Computed values

compound, case, theory, remark, result
the reaction Ti(N(CH3)2)3(Cp)* → Ti(N(CH3)2)3* + (Cp)* on Si-terminated C49-TiSi2(021) (axes a < c < b), -, optB88-vdW//rev-vdW-DF2, this method puts whole depositions too far uphill, "surface reaction energy ΔE, each adsorbate in its own cell -0.50 eV"
crystalline AlSb (F-43m) containing 6.25 Cd_Al impurities per hundred Al sites (1.1×10²¹ cm⁻³), "periodically arranged neutral impurities, cell dimensions from r2SCAN+rVV10 for the undoped crystal, no spin-orbit interaction", HSE06 on r2SCAN geometries, not checked against measurements, no. of itinerant holes per dopant atom 1; theoretical EC − EV of the undoped host 1.738 eV
the reaction RuCl4* → RuCl3* + Cl* on Ru(0001) precovered with 5.9 Cl per nm², 1.02 nm² cell, harmonic transition-state theory on r2SCAN+rVV10//rev-vdW-DF2, "the same calculation in rev-vdW-DF2 missed its lab check on clean surfaces' barriers; an adsorbed state may be short-lived; the barrier may be too high, as the path starts above the reactants' lowest state; only an estimate, as no saddle converged; may be too fast, as any rise to the separated fragments isn't counted; may be bound too weakly, as this method favours another spin", log10(kf/s⁻¹) at 200 °C 7.0; log10(kf/s⁻¹) at 300 °C 8.1; log10(kf/s⁻¹) at 400 °C 8.8
a Si dangling bond (backed by three C) with N in place of the Si near the interface of nitrided SiO2 on the polar faces of 4H-SiC, "0.7 Å into the 4H-SiC from interface 1, the Si face, (0001), of 4H-SiC against nitrided SiO2", HSE06, one site in one model; this method missed its lab check, "isotropic hyperfine coupling constant A_iso of the 14N nucleus with the most spin density, charge state -1 58.7 MHz"